| crystal | symmetry | method | bulk modulus B0 [GPa] |
|---|---|---|---|
| AuPtLa₂ | R3m | PET-MAD-S 1.6 (machine-learned potential) | 59 |
| In₂Cu₂Au₂PtPd | C222 | GGA-PBEsol | 163 |
| Pt₆TaMg | Cmmm | GGA-PBEsol | 247 |
| Sn₄PbMgSe₅S | Pm | r2SCAN meta-GGA | 29 |